DFT results

Formula  System  Theory  Remark  log10 of the ratio of the uptake rate on Ru(0001) to that on AlN at 150 °C  log10 of the ratio of the uptake rate on Ru(0001) to that on AlN at 250 °C  log10 of the ratio of the uptake rate on Ru(0001) to that on AlN at 350 °C
bare ruthenium (0001) substrate compared with AlN(0001) whose uppermost Al sites are 75% NH$_{2}$-capped and 25% NH$_{3}$-capped  initial uptake of dicarbonyl(cyclopentadienyl)(ethyl)ruthenium with no inhibitor, precursor at 10 Pa  transition-state theory on optB88-vdW//r2SCAN+rVV10 (no better than guessing on published processes)  r2SCAN+rVV10 missed its lab check on sticking probabilities; first steps on ideal surfaces, not a film's selectivity; this approach missed its lab check on selectivity; uptake on AlN may be too low; uptake on Ru(0001) may be too high  20.7  17.5  15.3